RhCo2Al3(110) [P4/mmm, tetragonal], 6.1 Å thick
functional: hybrid DFT (HSE06)
remark: doubtful
vacuum work function: 4.70 eV

ordered RuGe0.5Sn0.5(110) [P4/mmm, tetragonal], 4.4 Å thick
functional: hybrid DFT (HSE06)
vacuum work function: 4.61 eV

ZrNb2VN4(100) [Imm2, orthorhombic], 4.5 Å thick
functional: DFT-PBEsol
vacuum work function: 3.82 eV

SnSi2 [P2/m, monoclinic], neutral native Sn interstitial (Sn_i), 24-atom simulation cell, Si-rich chemical potentials
functional: DFT (r2SCAN)
remark: doubtful
defect formation enthalpy ΔH_f: 2.68 eV

Sc4Co2Au(0001) [R-3m, rhombohedral], 21.3 Å thick
functional: DFT (LDA)
vacuum work function: 2.93 eV

MgO [Fm-3m, cubic], vanadium on the Mg site, 1 of 27 replaced
functional: mBEEF
remark: doubtful
theoretical widest DOS gap near the Fermi level E_F: 3.446 eV
experiment: undoped MgO (Fm-3m): band gap 7.8 eV (direct)

YScRuAg [P4mm, tetragonal]
functional: DFT-PBEsol
near-Fermi-level density of states (DOS, window half-width ≈ 0.2 eV): 0.612 states/eV per atom
G_VRH: 40.87 GPa
isotropic Young's modulus in the Voigt–Reuss–Hill (VRH) scheme: 108.0 GPa
elastic stiffness c11: 181.7 GPa
elastic stiffness c12: 59.63 GPa
elastic stiffness c13: 75.38 GPa

Mg2NbIn [P4/mmm, tetragonal], Cd on the In site (CdIn), 1 of 8 replaced
functional: DFT-PBEsol
substitutional energy: 0.31 eV

Ca3Au4Sn [R-3m, rhombohedral], Cu on the Au site (CuAu) (14-fold site), 1 of 16 replaced
functional: r2SCAN+SOC
near-Fermi-level density of states (DOS, window half-width ≈ 0.4 eV): 0.371 states/eV per atom

ZnCd2HgTe4 [P-42m, tetragonal]
functional: DFT (r2SCAN)
E_f: -0.46 eV/atom

RuRhPt2Al4 [P4mm, tetragonal], Au on the Ru site (AuRu), 1 of 4 replaced
functional: optB88-vdW
remark: doubtful: it includes the strain energy of another functional's geometry
substitutional energy: 1.32 eV

CuZrI6 [C2], neutral Zr vacancy, 32-atom cell, from the pure elements
functional: HSE06+D3(BJ)
remark: doubtful: it includes the strain energy of another functional's geometry
defect formation enthalpy ΔH_f: 7.58 eV

Rh5CuAl4 [P4/mmm, tetragonal], neutral Cu-on-Rh antisite (CuRh) (next to 4 Al and 4 Cu), 40-atom supercell
functional: DFT (r2SCAN)
near-Fermi-level density of states (DOS, window half-width ≈ 0.4 eV): 0.278 states/eV per atom

SnGe3Si10 [R3m, rhombohedral], P on the Si site (PSi) (site 7 of 10), 1 of 30 replaced
functional: GFN1-xTB (tight binding)
near-Fermi-level density of states (DOS, window half-width ≈ 0.4 eV): 0.173 states/eV per atom

PtCuGa4(101) [P4/mmm, tetragonal], 13.5 Å thick
functional: r2SCAN+SOC
near-Fermi-level density of states (DOS, window half-width ≈ 0.2 eV): 0.360 states/eV per atom

AgCu2Al(100) [Pmmn, orthorhombic], 4.3 Å thick
functional: EAM (force field)
surface energy: 1.23 J/m^2